{"compound": "reaction Ru(C2H5)Cp(CO)2* → Ru(C2H5)Cp(CO)* + CO* on Ru(0001) precovered with 5.0 C2H5 per nm²", "system": "lateral cell area: 1.59 nm²", "method": "rev-vdW-DF2", "remark": "this method missed its lab check on clean surfaces' barriers; the layer rearranges into a higher form than its reference, and a lower one may exist; the search may have missed a lower arrangement of the layer; it binds differently on the clean surface", "transition-state energy relative to that on the clean surface, both referenced to the gas phase [eV]": 2.19}